Relaxed structures from a DFT study of interstitial Ta in ScAl7N8 (Cm)

They can include metastable forms and reference structures, such as a clean host or a free molecule. Learned potentials proposed many of the starting structures, and made any amorphous part.

A periodic cell (Al28N32Sc4Ta, charge -1, atomic moments summing to 1.1 μB), relaxed in r2SCAN with forces of up to 0.23 eV/Å left:
65
Lattice="-5.0116 6.3218 5.4805 5.0116 6.3218 -5.4805 -5.0257 6.3218 -5.484" pbc="T T T"
Al -0.009 11.065 -8.274
Al -2.487 12.654 -7.365
Al -2.571 15.819 -7.357
N -0.678 9.624 -7.34
N -0.524 12.663 -7.346
Al -2.51 9.626 -7.226
N -3.23 12.444 -5.738
N -3.252 16.006 -5.618
N 1.941 6.323 -5.471
N 2.031 9.515 -5.464
N -3.048 6.343 -5.443
Al -0.003 6.296 -5.44
Al -4.989 9.514 -5.408
N -3.064 9.501 -5.403
Sc -0.045 9.547 -5.446
Al 2.505 7.925 -4.577
N -0.62 7.834 -4.54
Al -2.507 7.904 -4.547
N -5.645 7.995 -4.522
Al -2.688 11.169 -4.532
N -0.632 11.332 -4.514
Ta -3.188 14.207 -4.491
N -5.708 17.352 -4.521
N -5.605 10.931 -4.414
N -5.739 14.437 -4.45
Al -1.157 13.091 -3.916
N -3.119 4.726 -2.768
Al 0.03 4.801 -2.759
N 1.912 4.763 -2.788
Al -5.028 7.944 -2.758
N -3.129 7.909 -2.75
Al 0.01 7.908 -2.772
N 1.908 7.918 -2.777
Al -5.035 11.025 -2.664
N -3.156 11.004 -2.676
Al 0.027 11.066 -2.725
Al -5.278 14.278 -2.631
N -3.403 14.35 -2.43
N -0.627 6.362 -2.052
N -0.671 12.751 -2.065
Al -2.451 6.313 -1.986
N -5.71 9.452 -1.901
N -0.628 9.507 -1.898
Al -2.712 12.689 -1.893
Al -2.469 3.189 -1.824
N -0.509 3.222 -1.779
Al -2.554 9.466 -1.809
N -5.616 12.594 -1.763
Al -7.478 12.617 -1.745
Al -4.628 6.226 -0.203
N -2.763 6.2 -0.125
Sc -0.096 12.655 -0.052
Sc -0.263 6.34 -0.004
N -3.071 9.499 -0.031
Al -0.15 9.549 -0.034
Sc -5.342 9.285 0.12
Al -2.565 11.022 0.892
Al -7.537 11.08 0.915
Al -2.413 4.685 0.958
Al -2.68 7.936 0.969
N -5.649 11.126 0.973
N -4.604 7.582 1.096
N -3.113 4.796 2.724
Al -4.694 8.042 2.936
N -2.863 7.957 2.979

A periodic cell (Al28N32Sc4Ta, charge -1), relaxed in r2SCAN with forces of up to 0.39 eV/Å left:
65
Lattice="-5.0116 6.3218 5.4805 5.0116 6.3218 -5.4805 -5.0257 6.3218 -5.484" pbc="T T T"
Al -0.008 11.066 -8.275
N -0.512 12.657 -7.353
N -0.675 9.627 -7.341
Al -2.477 12.68 -7.275
Al -2.558 15.812 -7.349
Al -2.507 9.627 -7.224
N -3.317 12.41 -5.656
N -3.256 16.018 -5.612
N 1.943 6.324 -5.453
Sc -0.032 9.547 -5.451
N 2.036 9.493 -5.477
N -3.046 6.343 -5.442
Al -0.003 6.287 -5.445
Al -4.998 9.522 -5.402
N -3.066 9.492 -5.404
Al 2.505 7.918 -4.555
N -0.617 7.836 -4.55
Al -2.503 7.902 -4.549
N -5.648 7.998 -4.519
Al -2.643 11.121 -4.542
N -0.639 11.345 -4.525
Ta -3.159 14.222 -4.539
N -5.691 14.409 -4.458
N -5.712 17.353 -4.517
N -5.62 10.939 -4.41
Al -1.155 13.153 -3.961
N -3.121 4.706 -2.774
Al 0.032 4.797 -2.765
Al -5.03 7.946 -2.757
N -3.129 7.92 -2.754
Al 0.002 7.915 -2.781
N 1.898 7.914 -2.751
N 1.917 4.783 -2.75
Al -5.04 11.025 -2.661
N -3.148 11.062 -2.703
Al 0.019 11.085 -2.738
Al -5.282 14.287 -2.62
N -3.422 14.286 -2.441
N -0.648 6.363 -2.077
N -0.67 12.76 -2.065
Al -2.473 6.304 -2.001
Al -2.462 3.143 -1.858
N -5.7 9.46 -1.915
N -0.631 9.521 -1.908
N -0.499 3.222 -1.773
Al -2.559 9.493 -1.817
N -5.617 12.592 -1.77
Al -2.664 12.696 -1.844
Al -7.475 12.612 -1.747
Al -4.634 6.251 -0.207
N -2.766 6.184 -0.14
Sc -0.324 6.333 -0.047
N -3.033 9.508 -0.032
Al -0.168 9.563 -0.038
Sc -0.091 12.657 -0.04
Sc -5.425 9.232 0.132
Al -2.57 11.029 0.917
Al -7.525 11.081 0.919
Al -2.426 4.671 0.954
Al -2.675 7.945 0.962
N -5.644 11.125 0.97
N -4.558 7.586 1.108
N -3.122 4.79 2.723
Al -4.681 8.047 2.929
N -2.84 7.959 2.985

A periodic cell (Al28N32Sc4Ta, charge -1, atomic moments summing to 2.2 μB), relaxed in r2SCAN with forces of up to 0.34 eV/Å left:
65
Lattice="-5.0116 6.3218 5.4805 5.0116 6.3218 -5.4805 -5.0257 6.3218 -5.484" pbc="T T T"
Al -0.013 11.061 -8.274
N -0.671 9.617 -7.335
Al -2.494 12.666 -7.341
N -0.529 12.66 -7.343
Al -2.566 15.813 -7.347
Al -2.506 9.616 -7.235
N -3.236 12.412 -5.704
N -3.232 16.087 -5.62
N 1.934 6.321 -5.452
N 2.039 9.513 -5.462
Al -0.008 6.301 -5.432
N -3.034 6.369 -5.444
Al -5.003 9.507 -5.415
N -3.074 9.484 -5.416
Sc -0.032 9.543 -5.441
Al 2.508 7.923 -4.572
Ta -3.187 14.205 -4.603
N -0.614 7.841 -4.527
Al -2.5 7.912 -4.541
N -5.644 7.982 -4.528
Al -2.693 11.11 -4.539
N -0.646 11.324 -4.508
N -5.711 17.339 -4.52
N -5.602 10.931 -4.419
N -5.722 14.403 -4.431
Al -1.167 13.064 -3.905
N -3.126 4.741 -2.76
Al 0.029 4.793 -2.766
N 1.912 4.765 -2.775
Al -5.034 7.945 -2.76
N 1.912 7.916 -2.781
N -3.133 7.926 -2.748
Al 0.017 7.911 -2.749
Al -5.036 11.035 -2.669
N -3.148 11.033 -2.684
Al 0.031 11.063 -2.718
Al -5.228 14.288 -2.63
N -3.363 14.336 -2.445
N -0.645 6.351 -2.072
N -0.691 12.748 -2.064
Al -2.47 6.323 -1.987
N -5.701 9.465 -1.915
N -0.631 9.516 -1.892
Al -2.48 3.19 -1.835
N -0.522 3.221 -1.785
Al -2.554 9.482 -1.807
N -5.599 12.61 -1.768
Al -2.716 12.695 -1.846
Al -7.467 12.628 -1.748
Al -4.636 6.228 -0.204
N -2.769 6.204 -0.121
Sc -0.306 6.333 -0.044
N -3.065 9.496 -0.027
Al -0.133 9.528 -0.03
Sc -0.079 12.637 -0.05
Sc -5.342 9.28 0.106
Al -2.564 11.019 0.905
Al -7.534 11.111 0.93
Al -2.413 4.683 0.963
Al -2.684 7.932 0.978
N -5.648 11.129 0.968
N -4.629 7.581 1.095
N -3.111 4.804 2.724
Al -4.707 8.043 2.936
N -2.879 7.956 2.968

A periodic cell (Al28N32Sc4Ta, atomic moments summing to 0.6 μB), relaxed in r2SCAN with forces of up to 0.39 eV/Å left:
65
Lattice="-5.0116 6.3218 5.4805 5.0116 6.3218 -5.4805 -5.0257 6.3218 -5.484" pbc="T T T"
Al -0.01 11.072 -8.263
Al -2.565 15.824 -7.357
N -0.669 9.62 -7.339
Al -2.495 12.657 -7.324
N -0.529 12.664 -7.324
Al -2.501 9.617 -7.233
N -3.268 12.475 -5.655
N -3.272 16.019 -5.626
N -3.045 6.346 -5.451
N 1.935 6.328 -5.454
N 2.031 9.492 -5.473
Al -0.011 6.295 -5.444
Al -5.003 9.507 -5.409
N -3.071 9.499 -5.419
Sc -0.038 9.538 -5.445
Al -2.51 7.906 -4.551
Al 2.503 7.917 -4.552
Al -2.647 11.117 -4.556
N -0.625 7.831 -4.544
N -5.649 7.995 -4.509
N -0.643 11.333 -4.521
Ta -3.179 14.238 -4.516
N -5.696 14.411 -4.474
N -5.717 17.356 -4.505
N -5.609 10.932 -4.417
Al -1.129 13.108 -3.914
N -3.122 4.714 -2.772
Al 0.021 4.788 -2.764
N 1.907 4.767 -2.753
N -3.13 7.922 -2.752
Al 0.002 7.912 -2.78
Al -5.031 7.941 -2.748
N 1.901 7.915 -2.75
Al -5.037 11.026 -2.666
N -3.144 11.07 -2.713
Al 0.022 11.073 -2.731
Al -5.303 14.284 -2.626
N -3.409 14.289 -2.47
N -0.637 6.357 -2.068
N -0.672 12.756 -2.053
Al -2.465 6.311 -2.001
N -5.703 9.46 -1.904
N -0.632 9.517 -1.902
Al -2.472 3.162 -1.84
N -0.508 3.208 -1.783
Al -2.555 9.495 -1.827
Al -7.47 12.61 -1.751
N -5.61 12.595 -1.774
Al -2.677 12.689 -1.827
Al -4.62 6.231 -0.196
N -2.754 6.192 -0.131
Sc -0.321 6.321 -0.038
N -3.045 9.516 -0.036
Al -0.178 9.573 -0.036
Sc -0.089 12.659 -0.028
Sc -5.33 9.281 0.122
Al -2.569 11.039 0.917
Al -7.537 11.081 0.912
Al -2.42 4.667 0.955
Al -2.679 7.937 0.954
N -5.651 11.127 0.968
N -4.584 7.585 1.095
N -3.119 4.793 2.719
Al -4.672 8.04 2.93
N -2.833 7.953 2.96

A periodic cell (Al28N32Sc4Ta, atomic moments summing to 1.7 μB), relaxed in r2SCAN with forces of up to 0.22 eV/Å left:
65
Lattice="-5.0116 6.3218 5.4805 5.0116 6.3218 -5.4805 -5.0257 6.3218 -5.484" pbc="T T T"
Al -0.007 11.068 -8.267
Al -2.491 12.651 -7.363
N -0.67 9.617 -7.343
N -0.529 12.666 -7.337
Al -2.564 15.821 -7.349
Al -2.503 9.612 -7.243
N -3.233 12.466 -5.716
N -3.248 16 -5.591
N -3.045 6.347 -5.452
N 1.935 6.326 -5.454
Al -0.007 6.303 -5.435
Al -5.006 9.497 -5.419
N -3.076 9.49 -5.425
Sc -0.056 9.544 -5.44
N 2.016 9.514 -5.445
Al 2.5 7.925 -4.56
Al -2.702 11.13 -4.553
N -0.625 7.832 -4.532
Al -2.511 7.904 -4.548
N -5.651 7.986 -4.522
N -0.651 11.335 -4.513
Ta -3.205 14.223 -4.544
N -5.701 14.408 -4.456
N -5.705 17.352 -4.514
N -5.611 10.921 -4.424
Al -1.173 13.063 -3.904
N -3.117 4.729 -2.765
Al 0.024 4.788 -2.761
N 1.907 4.758 -2.779
Al -5.031 7.942 -2.762
Al 0.011 7.904 -2.767
N 1.909 7.92 -2.759
N -3.131 7.917 -2.75
Al -5.03 11.036 -2.678
N -3.145 11.031 -2.692
Al 0.025 11.063 -2.721
Al -5.245 14.281 -2.626
N -3.368 14.356 -2.44
N -0.632 6.351 -2.053
N -0.685 12.751 -2.067
Al -2.461 6.319 -1.985
N -5.699 9.463 -1.907
N -0.621 9.507 -1.894
Al -2.719 12.7 -1.854
Al -2.486 3.201 -1.792
N -0.53 3.206 -1.796
Al -2.541 9.479 -1.829
N -5.598 12.6 -1.768
Al -7.464 12.62 -1.75
Al -4.637 6.23 -0.202
N -2.771 6.207 -0.112
Sc -0.094 12.653 -0.052
Sc -0.296 6.314 -0.02
N -3.036 9.5 -0.035
Al -0.174 9.553 -0.031
Sc -5.223 9.333 0.074
Al -2.557 11.035 0.906
Al -7.536 11.1 0.918
Al -2.425 4.68 0.973
Al -2.677 7.923 0.973
N -5.649 11.118 0.968
N -4.651 7.606 1.091
N -3.115 4.795 2.738
Al -4.69 8.033 2.94
N -2.861 7.948 2.956

A periodic cell (Al28N32Sc4Ta, charge +4, atomic moments summing to 0.7 μB), relaxed in r2SCAN with forces of up to 0.26 eV/Å left:
65
Lattice="-5.0116 6.3218 5.4805 5.0116 6.3218 -5.4805 -5.0257 6.3218 -5.484" pbc="T T T"
Sc -0.026 12.624 -10.941
Al -0.183 11.215 -8.048
N -0.56 9.482 -7.448
Al -2.496 9.482 -7.278
Al -2.479 12.71 -7.256
N -0.564 12.751 -7.211
N -2.96 6.32 -5.456
N 2.023 6.358 -5.464
N -3.013 9.482 -5.454
N 2.067 9.482 -5.456
N -2.96 12.645 -5.457
Sc -5.037 12.663 -5.461
Al 0.108 6.353 -5.422
Al -4.966 9.483 -5.423
Sc 0.004 9.482 -5.437
N -2.635 15.804 -5.356
Al -2.467 7.896 -4.553
Al -2.468 11.069 -4.553
N -0.589 7.796 -4.498
Al 2.565 7.94 -4.505
N -5.599 7.981 -4.494
N -5.599 10.984 -4.493
N -0.589 11.168 -4.498
Al -2.19 14 -4.516
N -5.641 14.373 -4.415
N -5.641 17.236 -4.415
Ta -4.056 15.804 -4.052
N -3.139 4.686 -2.788
N -3.114 7.869 -2.76
N -3.114 11.096 -2.76
N -3.139 14.279 -2.788
Al -4.997 7.929 -2.746
Al 0.009 7.882 -2.736
N 1.919 7.914 -2.691
Al -4.997 11.035 -2.746
Al 0.009 11.082 -2.737
Al 0.099 4.757 -2.647
N 2.006 4.775 -2.646
Al -5.195 14.071 -2.567
Al -2.586 9.482 -2.014
N -0.637 6.31 -1.919
Al -7.478 9.483 -1.858
N -5.599 9.482 -1.946
N -0.665 9.482 -1.936
N -0.636 12.655 -1.919
N -0.491 3.16 -1.796
Al -2.507 6.341 -1.83
Al -7.49 12.576 -1.775
Al -2.507 12.624 -1.83
Al -2.37 3.161 -1.729
N -5.576 12.536 -1.73
Al -0.954 9.482 -0.15
N -2.989 6.285 0.017
Sc -5.019 9.482 -0.01
N -2.842 9.482 -0.018
Al -4.904 6.29 0.059
Al -2.446 4.703 0.975
N -5.388 7.783 1.044
Al -2.598 7.831 1.017
Al -2.599 11.134 1.017
N -5.388 11.182 1.044
Al -7.202 11.286 0.964
N -3.092 4.729 2.789
Al -4.912 7.886 2.834
N -3.005 7.868 2.835

A periodic cell (Al28N32Sc4Ta, charge +1, atomic moments summing to 1.2 μB), relaxed in r2SCAN with forces of up to 0.45 eV/Å left:
65
Lattice="-5.0116 6.3218 5.4805 5.0116 6.3218 -5.4805 -5.0257 6.3218 -5.484" pbc="T T T"
Al -0.009 11.074 -8.256
Al -2.557 15.827 -7.359
N -0.661 9.613 -7.338
Al -2.501 12.657 -7.315
N -0.538 12.666 -7.315
Al -2.495 9.605 -7.244
N -3.27 12.502 -5.618
N -3.26 16.022 -5.61
N -3.045 6.349 -5.46
N 2.019 9.492 -5.46
Al -0.015 6.301 -5.436
N 1.928 6.328 -5.436
Al -5.018 9.489 -5.421
N -3.084 9.486 -5.437
Sc -0.05 9.539 -5.435
Al -2.514 7.904 -4.553
Al -2.671 11.083 -4.567
Ta -3.194 14.284 -4.562
N -0.63 7.832 -4.538
Al 2.497 7.917 -4.538
N -5.657 7.986 -4.51
N -0.666 11.338 -4.518
N -5.636 14.374 -4.473
N -5.714 17.356 -4.499
N -5.611 10.924 -4.43
Al -1.143 13.085 -3.908
N -3.119 4.716 -2.77
Al 0.015 4.776 -2.766
Al -5.034 7.938 -2.753
N -3.133 7.928 -2.752
Al 0.003 7.909 -2.776
N 1.903 4.765 -2.74
N 1.902 7.915 -2.734
Al -5.032 11.036 -2.681
N -3.133 11.085 -2.721
Al 0.021 11.071 -2.728
Al -5.275 14.282 -2.614
N -3.377 14.292 -2.49
N -0.642 6.348 -2.072
N -0.689 12.756 -2.061
Al -2.474 6.317 -2.003
N -5.691 9.47 -1.91
N -0.625 9.517 -1.899
Al -2.489 3.171 -1.813
N -0.528 3.191 -1.801
Al -2.542 9.498 -1.842
Al -7.459 12.611 -1.756
N -5.595 12.597 -1.774
Al -2.689 12.692 -1.795
Al -4.63 6.233 -0.195
N -2.762 6.2 -0.12
Sc -0.349 6.298 -0.059
N -3.005 9.512 -0.032
Al -0.209 9.573 -0.036
Sc -0.091 12.657 -0.033
Sc -5.22 9.327 0.076
Al -2.562 11.049 0.936
Al -7.533 11.105 0.916
Al -2.427 4.663 0.965
Al -2.679 7.918 0.96
N -5.648 11.117 0.963
N -4.627 7.609 1.087
N -3.119 4.794 2.727
N -2.83 7.946 2.937
Al -4.669 8.03 2.932

A periodic cell (Al28N32Sc4Ta, charge +1), relaxed in r2SCAN with forces of up to 0.26 eV/Å left:
65
Lattice="-5.0116 6.3218 5.4805 5.0116 6.3218 -5.4805 -5.0257 6.3218 -5.484" pbc="T T T"
Al -0.011 11.075 -8.261
N -0.655 9.611 -7.341
Al -2.503 12.669 -7.342
N -0.539 12.667 -7.317
Al -2.571 15.823 -7.347
Al -2.491 9.619 -7.241
N -3.244 12.573 -5.626
N -3.267 15.971 -5.599
N -3.046 6.34 -5.459
N 2.02 9.493 -5.474
Al -0.019 6.297 -5.433
N 1.929 6.333 -5.441
Al -5.008 9.491 -5.419
N -3.074 9.504 -5.432
Sc -0.052 9.548 -5.434
Al -2.513 7.902 -4.556
Al -2.66 11.113 -4.559
N -0.629 7.836 -4.543
Al 2.502 7.924 -4.546
N -5.65 7.988 -4.513
N -0.656 11.345 -4.518
Ta -3.196 14.187 -4.471
N -5.672 14.406 -4.504
N -5.714 17.358 -4.503
N -5.607 10.92 -4.425
Al -1.123 13.084 -3.89
N -3.123 4.716 -2.774
Al 0.015 4.784 -2.765
Al -5.036 7.941 -2.752
N -3.136 7.926 -2.757
Al -0.002 7.911 -2.78
N 1.904 4.776 -2.742
N 1.897 7.918 -2.748
Al -5.041 11.026 -2.668
N -3.146 11.081 -2.72
Al 0.026 11.062 -2.722
Al -5.334 14.277 -2.636
N -3.379 14.301 -2.505
N -0.634 6.352 -2.06
N -0.676 12.758 -2.059
Al -2.468 6.317 -2.014
N -5.704 9.458 -1.895
N -0.634 9.515 -1.904
Al -2.476 3.192 -1.819
N -0.517 3.199 -1.796
Al -2.552 9.496 -1.839
Al -7.464 12.607 -1.754
N -5.596 12.6 -1.773
Al -2.682 12.678 -1.803
Al -4.611 6.222 -0.203
N -2.742 6.196 -0.126
Sc -0.374 6.292 -0.035
N -3.042 9.521 -0.039
Al -0.173 9.584 -0.045
Sc -0.089 12.656 -0.038
Sc -5.253 9.322 0.097
Al -2.675 7.936 0.945
Al -2.563 11.042 0.925
Al -7.543 11.074 0.904
Al -2.427 4.656 0.967
N -5.655 11.114 0.968
N -4.603 7.59 1.09
N -3.117 4.789 2.729
Al -4.651 8.038 2.943
N -2.812 7.953 2.939

A periodic cell (Al28N32Sc4Ta, charge -3, atomic moments summing to 1.1 μB), relaxed in r2SCAN with forces of up to 0.25 eV/Å left:
65
Lattice="-5.0116 6.3218 5.4805 5.0116 6.3218 -5.4805 -5.0257 6.3218 -5.484" pbc="T T T"
Al -0.002 11.076 -8.222
N -0.735 9.617 -7.365
N -0.54 12.693 -7.362
Al -2.574 15.818 -7.354
Al -2.479 12.682 -7.306
Al -2.551 9.624 -7.223
N -3.264 12.382 -5.713
N -3.247 16.048 -5.62
N 1.95 6.315 -5.473
N 2.135 9.488 -5.462
Sc 0.033 9.626 -5.517
Al 0.005 6.311 -5.444
N -3.03 6.354 -5.438
Al -5.017 9.517 -5.408
N -3.105 9.481 -5.4
Al -2.48 7.921 -4.554
N -0.598 7.866 -4.554
Al 2.52 7.908 -4.571
N -5.631 7.986 -4.516
Al -2.721 11.126 -4.502
Ta -3.203 14.256 -4.463
N -5.699 17.354 -4.499
N -5.591 10.943 -4.4
N -0.763 11.294 -4.449
N -5.727 14.444 -4.429
Al -1.195 13.103 -4.055
N -3.096 4.735 -2.776
Al 0.043 4.809 -2.777
N 1.914 4.784 -2.781
N -3.12 7.918 -2.752
Al 0.01 7.928 -2.789
N 1.903 7.924 -2.773
Al -5.026 7.95 -2.752
Al -0.017 11.074 -2.729
Al -5.044 11.034 -2.646
N -3.177 11.005 -2.644
Al -5.275 14.289 -2.621
N -3.437 14.369 -2.352
N -0.611 6.371 -2.079
Al -2.431 6.324 -1.987
N -0.672 12.743 -2.044
N -5.717 9.462 -1.909
N -0.636 9.508 -1.876
Al -2.676 12.716 -1.925
Al -2.435 3.184 -1.837
N -0.486 3.226 -1.795
Al -2.561 9.47 -1.785
Al -7.5 12.623 -1.755
N -5.641 12.601 -1.764
Al -4.575 6.058 -0.229
N -2.665 6.249 -0.127
Sc -0.261 6.365 -0.013
N -3.064 9.492 -0.012
Al -0.14 9.549 -0.018
Sc -0.078 12.646 -0.038
Sc -5.426 9.2 0.131
Al -2.401 4.696 0.934
Al -2.56 11.02 0.903
Al -7.508 11.091 0.915
Al -2.68 7.923 0.959
N -5.629 11.121 0.954
N -4.571 7.5 1.057
N -3.139 4.796 2.703
Al -4.743 8.007 2.888
N -2.904 7.956 2.979

A periodic cell (Al28N32Sc4Ta, charge -3), relaxed in r2SCAN with forces of up to 0.56 eV/Å left:
65
Lattice="-5.0116 6.3218 5.4805 5.0116 6.3218 -5.4805 -5.0257 6.3218 -5.484" pbc="T T T"
Al 0.004 11.093 -8.189
Al -2.572 15.834 -7.361
N -0.714 9.627 -7.321
N -0.518 12.696 -7.313
Al -2.545 9.609 -7.211
Al -2.462 12.701 -7.231
N -3.288 12.439 -5.595
N -3.279 16.071 -5.633
N 2.227 9.384 -5.535
Sc 0.103 9.7 -5.473
Al -0.012 6.325 -5.443
N 1.935 6.307 -5.448
N -3.008 6.357 -5.441
N -3.183 9.465 -5.427
Al -2.482 7.944 -4.571
N -0.6 7.887 -4.557
Al 2.536 7.878 -4.549
N -5.623 7.953 -4.485
Al -2.773 11.038 -4.502
Ta -3.157 14.293 -4.5
N -5.707 17.368 -4.462
N -5.66 10.956 -4.423
N -0.923 11.233 -4.378
N -5.636 14.446 -4.417
Al -1.196 13.063 -4.14
N -3.088 4.735 -2.778
Al 0.056 4.787 -2.789
Al 0.009 7.935 -2.803
N -3.113 7.951 -2.77
N 1.929 4.798 -2.723
Al -5.018 7.942 -2.73
N 1.901 7.926 -2.747
Al -5.1 11.04 -2.661
Al -0.046 11.073 -2.735
N -3.229 11.063 -2.649
Al -5.286 14.309 -2.584
N -3.435 14.283 -2.428
N -0.574 6.358 -2.11
Al -2.398 6.357 -2.032
N -0.685 12.736 -2.016
Al -2.412 3.123 -1.906
N -5.715 9.466 -1.907
N -0.651 9.507 -1.854
N -0.474 3.202 -1.834
Al -2.576 9.503 -1.786
Al -7.508 12.615 -1.772
N -5.653 12.611 -1.77
Al -2.649 12.701 -1.847
Al -4.428 6.01 -0.209
N -2.535 6.397 -0.192
Sc -0.325 6.373 -0.032
N -3.039 9.52 0.007
Al -0.169 9.591 -0.005
Sc -0.048 12.64 -0.018
Al -0.088 3.175 0.063
Sc -5.419 9.181 0.136
Al -2.524 4.702 0.822
Al -2.661 7.941 0.942
Al -2.563 11.042 0.946
Al -7.492 11.082 0.912
N -5.616 11.12 0.94
N -4.557 7.45 1.045
N -3.159 4.789 2.699
Al -4.75 7.973 2.857
N -2.891 7.956 2.951

A periodic cell (Al28N32Sc4Ta, charge -3, atomic moments summing to 2.2 μB), relaxed in r2SCAN with forces of up to 0.11 eV/Å left:
65
Lattice="-5.0116 6.3218 5.4805 5.0116 6.3218 -5.4805 -5.0257 6.3218 -5.484" pbc="T T T"
Al -0.004 11.074 -8.22
N -0.73 9.608 -7.364
N -0.549 12.693 -7.355
Al -2.578 15.821 -7.354
Al -2.488 12.679 -7.343
Al -2.547 9.618 -7.225
N -3.22 12.398 -5.716
N -3.246 16.11 -5.646
N 1.943 6.319 -5.477
N 2.148 9.482 -5.479
Sc 0.05 9.629 -5.518
Al -0.004 6.323 -5.438
N -3.018 6.375 -5.435
Al -5.017 9.515 -5.403
N -3.106 9.492 -5.405
Al 2.529 7.907 -4.58
Al -2.478 7.937 -4.548
N -0.596 7.879 -4.544
N -5.623 7.977 -4.517
Al -2.717 11.123 -4.494
Ta -3.195 14.175 -4.522
N -5.701 17.345 -4.496
N -5.587 10.947 -4.401
N -0.755 11.266 -4.431
N -5.748 14.435 -4.421
Al -1.166 13.046 -3.96
N -3.102 4.755 -2.772
Al 0.037 4.807 -2.782
N 1.91 4.778 -2.78
Al 0.015 7.932 -2.777
N 1.906 7.928 -2.791
Al -5.029 7.949 -2.747
N -3.121 7.926 -2.746
Al -0.007 11.055 -2.713
Al -5.053 11.033 -2.644
N -3.187 10.998 -2.635
Al -5.266 14.29 -2.63
N -3.418 14.362 -2.39
N -0.612 6.369 -2.086
Al -2.433 6.331 -1.987
N -0.682 12.749 -2.046
Al -2.437 3.189 -1.872
N -5.722 9.46 -1.906
N -0.639 9.506 -1.859
Al -2.706 12.703 -1.913
N -0.486 3.246 -1.779
Al -2.563 9.471 -1.772
Al -7.5 12.633 -1.755
N -5.637 12.61 -1.764
Al -4.577 6.05 -0.227
N -2.657 6.253 -0.125
Sc -0.272 6.376 -0.022
N -3.085 9.497 -0.002
Al -0.11 9.531 -0.004
Sc -0.064 12.633 -0.037
Sc -5.427 9.207 0.148
Al -2.4 4.691 0.927
Al -2.559 11.023 0.902
Al -7.514 11.094 0.918
N -4.594 7.484 1.042
Al -2.693 7.923 0.96
N -5.631 11.135 0.952
N -3.134 4.803 2.697
Al -4.759 8.039 2.882
N -2.925 7.959 2.968

A periodic cell (Al56N64Sc8Ta, charge -3, atomic moments summing to 1 μB), relaxed in r2SCAN:
129
Lattice="-10.0372 -6.3218 -0.0035 10.0372 -6.3218 0.0035 0.0141 -6.3218 10.9645" pbc="T T T"
N 1.977 -9.52 0.043
Sc 4.899 -9.447 0.027
Al -5.011 -6.366 0.038
N -8.043 -6.272 0.008
N -3.055 -6.322 0.02
Al -0.018 -9.481 0.057
Sc 4.511 -3.449 0.17
Al -2.547 -7.98 0.935
Al 7.613 -7.971 0.947
Ta 1.865 -4.825 0.922
Al -2.534 -4.712 0.95
Al 2.506 -11.085 0.957
Al -2.656 -11.04 0.955
N -0.66 -10.968 1.015
N -0.671 -8.043 1.038
Al 2.372 -7.853 0.961
Al -7.524 -7.835 0.958
N -5.637 -7.814 1.008
N 4.419 -7.66 0.972
N -5.627 -4.837 0.989
N -0.688 -4.546 1.048
N -0.585 -1.679 1.019
N 5.482 -5.065 1.093
Al 3.879 -5.855 1.527
Al -5.002 -7.86 2.741
Al -0.003 -7.89 2.748
Al -5.025 -4.755 2.747
N 1.911 -11.057 2.773
Al -0.026 -11.032 2.76
N 1.89 -7.985 2.819
N -8.111 -7.895 2.782
N -3.103 -7.884 2.783
Al 5.071 -7.884 2.755
N 6.938 -7.85 2.755
N -3.131 -4.743 2.776
Al -0.147 -4.698 2.824
Al 0.028 -1.613 2.758
Al -4.701 -10.922 2.899
N -2.865 -11.03 2.968
N 1.645 -4.621 3.147
N 4.387 -6.227 3.433
Al -7.408 -9.484 3.614
N -0.572 -9.447 3.613
N -5.669 -6.3 3.556
Al 2.376 -6.27 3.559
N -0.747 -3.094 3.587
N -0.492 -12.659 3.7
Al -2.382 -12.649 3.726
Al 2.479 -12.64 3.656
Al 2.542 -9.501 3.675
N 4.478 -9.454 3.655
Al 7.462 -9.455 3.665
N -5.473 -9.426 3.727
Al -2.424 -9.412 3.722
Al -2.487 -6.323 3.667
N -0.609 -6.339 3.7
Sc -9.941 -9.478 5.42
Sc 4.976 -6.321 5.441
N -2.979 -12.663 5.519
Al 0.052 -12.658 5.542
N 2.005 -12.637 5.513
Sc 5.011 -12.632 5.488
N -3.007 -9.464 5.548
Sc 0.031 -9.487 5.527
N 2.097 -9.491 5.501
Al 5.031 -9.469 5.527
N 6.958 -9.472 5.508
N -7.878 -9.442 5.495
N -2.963 -6.306 5.497
Al 0.049 -6.303 5.5
N 2.011 -6.33 5.496
Al -4.954 -9.46 5.553
Al -2.46 -14.226 6.45
Al 2.585 -14.228 6.441
Al -2.465 -11.085 6.448
Al 2.563 -11.052 6.441
Al -7.463 -11.031 6.407
Al 7.588 -11.048 6.414
Al -2.443 -7.874 6.423
Al 2.564 -7.906 6.423
N -0.562 -4.795 6.437
N -0.57 -14.167 6.464
N -0.586 -11.169 6.481
N -5.571 -10.979 6.466
N 4.443 -10.96 6.47
N -5.571 -7.979 6.473
N 4.443 -7.972 6.475
N -0.568 -7.788 6.458
N -3.109 -14.252 8.232
Al 0.055 -14.189 8.247
N 1.965 -14.2 8.199
N -8.069 -11.054 8.222
Al -5.014 -11.058 8.249
N 1.929 -11.076 8.205
N 6.992 -11.051 8.219
Al -9.972 -11.034 8.201
N -3.119 -11.046 8.242
Al 5.08 -11.018 8.231
Al -4.96 -7.932 8.204
N -3.061 -7.921 8.205
Al 0.066 -7.883 8.212
N 1.954 -7.882 8.202
Al 0.028 -11.09 8.278
Al 5.029 -7.948 8.277
N -0.714 -12.649 8.948
N -0.535 -6.296 8.948
Al 7.651 -12.657 9.012
N -5.644 -9.471 9.032
N 4.383 -9.504 9.038
Al 2.488 -15.766 9.135
Al -2.559 -12.656 9.104
N 4.575 -12.66 9.086
Al -2.478 -9.481 9.135
N -0.584 -9.452 9.105
Al 2.504 -9.497 9.117
Al -2.477 -15.797 9.189
N -0.52 -15.796 9.152
Al -7.498 -12.644 9.16
N -5.568 -12.649 9.158
Al 2.608 -12.601 9.187
N 1.76 -12.996 10.722
N 7.297 -12.782 10.837
Al 5.427 -12.717 10.766
N -3.028 -15.789 10.94
Al 0.011 -9.458 10.939
N 1.898 -9.201 10.855
Sc -0.219 -12.638 10.951
Sc 9.928 -12.632 10.964
N -3.039 -9.481 10.959
